Calculated properties

Pd$_{2}$In in Pnma, orthorhombic, (110) top surface, current in that plane and perpendicular to [1-10], single crystal with fully diffuse surfaces | r2SCAN + a Boltzmann size-effect model (remark: not checked against measurements; its bulk resistivity comes from a calculation that missed its lab check) | electrical resistivity as a 5 nm thin film at 295 K: 12.8 micro-ohm cm | electrical resistivity as a 10 nm thin film at 295 K: 10.2 micro-ohm cm | electrical resistivity as a 20 nm thin film at 295 K: 8.72 micro-ohm cm
Ni2AuSn4 in R-3m, averaged over orientations, single crystal with fully diffuse surfaces | PBEsol + a Boltzmann size-effect model (remark: not checked against measurements; its bulk resistivity comes from a calculation that missed its lab check) | electrical resistivity as a 5 nm thin film at 295 K: 26.0 micro-ohm cm | electrical resistivity as a 10 nm thin film at 295 K: 19.1 micro-ohm cm | electrical resistivity as a 20 nm thin film at 295 K: 15.3 micro-ohm cm | electrical resistivity as a 50 nm thin film at 295 K: 13.0 micro-ohm cm
Lu2Ni2Al in Immm, averaged over orientations, single crystal with fully diffuse surfaces | PBEsol + a Boltzmann size-effect model (remark: not checked against measurements; its bulk resistivity comes from a calculation that missed its lab check) | electrical resistivity as a 5 nm thin film at 295 K: 42.9 micro-ohm cm | electrical resistivity as a 10 nm thin film at 295 K: 34.5 micro-ohm cm | electrical resistivity as a 20 nm thin film at 295 K: 30.2 micro-ohm cm | electrical resistivity as a 50 nm thin film at 295 K: 27.8 micro-ohm cm